With GGA-PBEsol, we obtain for Y2AgGa (P4/mmm) a bulk modulus K of 73 GPa.
Calculations on Te5Se3O18 (R3) with PBE0 yield a calculated energy band gap of 4.25 eV.